DFT results

NiCsO2 (space group C2/m)
functional: DFT (r2SCAN)
remark: the magnetic order is undecided
largest atomic moment: 0.67 μB
magnetisation: 0.00 T
lead of parallel spins over the best other order: -1 meV per magnetic atom

Li3NaRbBr5 (space group P21)
functional: DFT (PBE)
magnetic moment: 0.00 μB per atom

PtIr2Mn5N (space group P4/mmm)
functional: DFT (r2SCAN)
volume: 13.0 Å³ per atom

MnSrO2 (space group P21/c)
functional: r2SCAN+U
magnetic moment: 0.00 μB per atom

Mn2LiCsAs2 (space group P4/nmm)
functional: r2SCAN+rVV10
calculated least direct gap: 0.83 eV

SrLu2O4 (space group Pnma)
functional: r2SCANh
calculated least direct gap: 5.03 eV
density: 8.58 g/cm³

IrSeBr (space group C2/m)
functional: r2SCAN+D4
formation energy: -0.34 eV per atom

half-Heusler NiZrSi
functional: DFT (r2SCAN)
calculated band gap: 0.95 eV

CrMnSrO4 (space group P21/m)
functional: DFT (r2SCAN)
lead of parallel spins over the best other order: -47 meV per magnetic atom

TlZn2GaTe4 (space group Ama2)
functional: DFT (r2SCAN)
density: 5.97 g/cm³
energy above competing phases: 63 meV/atom
cohesive energy: 2.57 eV/atom

Ag2La (space group P6/mmm)
functional: DFT (r2SCAN)
magnetic moment: 0.00 μB per atom

Ni3Ta (space group I4/mmm), spin-paired calculation
functional: DFT (r2SCAN)
formation energy: -0.33 eV per atom